DFT results

At the r2SCAN level, ZrPt$_2$Cu in I4/mmm (at the lattice parameters of TiPt$_2$Cu) shows a resistivity at 300 K of 7.4 μΩ cm.